DFT results

We ran DD-RSH-CAM on a Be(In) center in indium mononitride (remark: this charge state isn't settled) and found that its distance from the Be atom to its nearest neighbour, N (charge +2) is 1.64 Å and its displacement of the Be atom from the lattice site (charge +2) is 0.78 Å.